Computed values

monoclinic Ba$_{2}$PtSn (P2$_{1}$/m, no. 11) was studied in DFT (r2SCAN), where its real permittivity ε′ at 633 nm equals 3.2 and its imaginary part of the dielectric constant at a wavelength of 633 nm equals 11.
tetragonal TaPt$_{4}$Zn$_{3}$ (P4/mmm, no. 123) was studied in DFT (r2SCAN), where its real permittivity ε′ at 633 nm equals -7.3 and its imaginary part of the dielectric constant at a wavelength of 633 nm equals 18.
Within DFT (r2SCAN), tetragonal Sc$_{4}$Mg$_{3}$Ni (P4/mmm, no. 123) is found to have a real permittivity ε′ at 633 nm of -4.8 and an imaginary part of the dielectric constant at a wavelength of 633 nm of 12.
hexagonal CaMg$_{7}$ (P$\bar{6}$m2, no. 187) was studied in DFT (r2SCAN), where its real permittivity ε′ at 633 nm equals -24 and its imaginary part of the dielectric constant at a wavelength of 633 nm equals 7.2.
monoclinic MgPd$_{8}$Ga$_{2}$ (C2/m, no. 12) was studied in DFT (r2SCAN), where its real permittivity ε′ at 633 nm equals -7.3 and its imaginary part of the dielectric constant at a wavelength of 633 nm equals 17.
Within DFT (r2SCAN), monoclinic CaPdSn$_{4}$ (P2$_{1}$/m, no. 11) is found to have a real permittivity ε′ at 633 nm of -16 and an imaginary part of the dielectric constant at a wavelength of 633 nm of 23.
La6Mg23As (Fm-3m) was studied in DFT (r2SCAN), where its real permittivity ε′ at 633 nm equals -14 and its imaginary part of the dielectric constant at a wavelength of 633 nm equals 20.
Within DFT (r2SCAN), Y2Ni3IrP4 (P-4m2) is found to have a real permittivity ε′ at 633 nm of 6.3 and an imaginary part of the dielectric constant at a wavelength of 633 nm of 18.
cubic Cu$_{3}$CrS$_{4}$ (P$\bar{4}$3m, no. 215) was studied in DFT (r2SCAN), where its real permittivity ε′ at 633 nm equals 9.0 and its imaginary part of the dielectric constant at a wavelength of 633 nm equals 4.4.
YAuZn3 (P21/m) was studied in DFT (r2SCAN), where its real permittivity ε′ at 633 nm equals -10 and its imaginary part of the dielectric constant at a wavelength of 633 nm equals 22.
Zr2InAl2 (P4/mbm) was studied in DFT (r2SCAN), where its real permittivity ε′ at 633 nm equals 6.6 and its imaginary part of the dielectric constant at a wavelength of 633 nm equals 19.
Mg2GaAs (Cm) was studied in DFT (r2SCAN), where its real permittivity ε′ at 633 nm equals 11 and its imaginary part of the dielectric constant at a wavelength of 633 nm equals 15.
Within r2SCAN+rVV10, Ca2N (R-3m) is found to have a real permittivity ε′ at 633 nm of 6.1 and an imaginary part of the dielectric constant at a wavelength of 633 nm of 1.4.
monoclinic La$_{6}$As$_{3}$Se$_{2}$S (C2/m, no. 12) was studied in r2SCAN+rVV10, where its real permittivity ε′ at 633 nm equals 5.5 and its imaginary part of the dielectric constant at a wavelength of 633 nm equals 1.2.
rhombohedral HfTaCN (R3m, no. 160) was studied in DFT (r2SCAN), where its real permittivity ε′ at 633 nm equals -15 and its imaginary part of the dielectric constant at a wavelength of 633 nm equals 11.
orthorhombic SrMgSn$_{6}$ (Amm2, no. 38) was studied in DFT (r2SCAN), where its real permittivity ε′ at 633 nm equals -10 and its imaginary part of the dielectric constant at a wavelength of 633 nm equals 27.
Mg5Al (P-62m) was studied in DFT (r2SCAN), where its real permittivity ε′ at 633 nm equals -34 and its imaginary part of the dielectric constant at a wavelength of 633 nm equals 13.
Within DFT (r2SCAN), orthorhombic Ta$_{2}$Au (Fmmm, no. 69) is found to have a real permittivity ε′ at 633 nm of -2.1 and an imaginary part of the dielectric constant at a wavelength of 633 nm of 24.
Within DFT (r2SCAN), orthorhombic Au$_{5}$Bi (Cmmm, no. 65) is found to have a real permittivity ε′ at 633 nm of -19 and an imaginary part of the dielectric constant at a wavelength of 633 nm of 25.
Within DFT (r2SCAN), cubic Ca$_{6}$SbO$_{8}$ (Fm$\bar{3}$m, no. 225) is found to have a real permittivity ε′ at 633 nm of 4.0 and an imaginary part of the dielectric constant at a wavelength of 633 nm of 0.28.
Within DFT (r2SCAN), orthorhombic CaAu$_{2}$In$_{3}$ (Pmc2$_{1}$, no. 26) is found to have a real permittivity ε′ at 633 nm of -17 and an imaginary part of the dielectric constant at a wavelength of 633 nm of 22.
orthorhombic YNiIn (Pnma, no. 62) was studied in DFT (r2SCAN), where its real permittivity ε′ at 633 nm equals -3.6 and its imaginary part of the dielectric constant at a wavelength of 633 nm equals 21.
orthorhombic Rh$_{6}$ZnGa$_{5}$ (Cmmm, no. 65) was studied in DFT (r2SCAN), where its real permittivity ε′ at 633 nm equals 4.3 and its imaginary part of the dielectric constant at a wavelength of 633 nm equals 15.
Within DFT (r2SCAN), MgCu4Al3 (P4/mmm) is found to have a real permittivity ε′ at 633 nm of -12 and an imaginary part of the dielectric constant at a wavelength of 633 nm of 39.
Within DFT (r2SCAN), tetragonal Ca$_{2}$Pd$_{3}$Al$_{4}$Si (P$\bar{4}$m2, no. 115) is found to have a real permittivity ε′ at 633 nm of -10 and an imaginary part of the dielectric constant at a wavelength of 633 nm of 14.
cubic Mg$_{6}$AlS$_{8}$ (Fm$\bar{3}$m, no. 225) was studied in DFT (r2SCAN), where its real permittivity ε′ at 633 nm equals 3.2 and its imaginary part of the dielectric constant at a wavelength of 633 nm equals 0.31.
Within DFT (r2SCAN), tetragonal RbCoOsP$_{2}$ (I$\bar{4}$m2, no. 119) is found to have a real permittivity ε′ at 633 nm of 9.7 and an imaginary part of the dielectric constant at a wavelength of 633 nm of 14.
Within DFT (r2SCAN), orthorhombic Sr$_{2}$Pd$_{2}$Zn (Immm, no. 71) is found to have a real permittivity ε′ at 633 nm of -3.1 and an imaginary part of the dielectric constant at a wavelength of 633 nm of 8.5.
tetragonal Sr$_{2}$Pt$_{4}$Ga$_{3}$As (P$\bar{4}$m2, no. 115) was studied in DFT (r2SCAN), where its real permittivity ε′ at 633 nm equals -11 and its imaginary part of the dielectric constant at a wavelength of 633 nm equals 15.
Within DFT (r2SCAN), Ca2IrZn3Ge4 (P-4m2) is found to have a real permittivity ε′ at 633 nm of -2.9 and an imaginary part of the dielectric constant at a wavelength of 633 nm of 11.
orthorhombic Mg$_{2}$Pt$_{5}$Sn (Pbam, no. 55) was studied in DFT (r2SCAN), where its real permittivity ε′ at 633 nm equals -14 and its imaginary part of the dielectric constant at a wavelength of 633 nm equals 36.
Within DFT (r2SCAN), tetragonal VFeCo$_{2}$ (P4/mmm, no. 123) is found to have a real permittivity ε′ at 633 nm of -0.56 and an imaginary part of the dielectric constant at a wavelength of 633 nm of 45.